DFT (PBEsol) predicts that the band of the Si-O stretch of O bonded to Hf and Si (mixed with the Hf-O stretch of O bonded to Hf and Si; one mode per cell) at the reacting site before the step O-HfCl3* + H2Se → O-HfCl2(SeH)* + HCl (earlier: HfCl4 binds at O-H and loses Cl as HCl) on hydroxylated α-cristobalite SiO2(101) (single silanols, 4.9 OH/nm²) (1.6 nm² cell) (remark: such values missed their lab check in r2SCAN+rVV10) has a harmonic frequency of 1008 cm-1.